Calculated properties

LaMnTiGe2 (I-4m2)
functional: DFT-r2SCAN
remark: doubtful; without LO-TO splitting
highest phonon wavenumber at q = 0 (without LO–TO splitting): 269 1/cm

rhombohedral Ni2PdIn4 (R-3m)
functional: DFT-HSE06
volume per atom: 19 Å³ per atom